| Crystal | Method | Result |
|---|---|---|
| oxygen vacancy in free-standing single-layer BiOCl | HSE06 | most stable charge with Fermi level in mid gap 2 e; highest stable charge 2 e; lowest stable charge -2 e |
| Hf_W defect in a free-standing 2H-WSe2 monolayer | r2SCAN+rVV10 | most stable charge with Fermi level in mid gap -1 e |